Calculations on Cd₇Mg₈BaO₁₆ [P1̄] with r²SCANh yield a net spin moment of 0.0 Bohr magnetons per atom.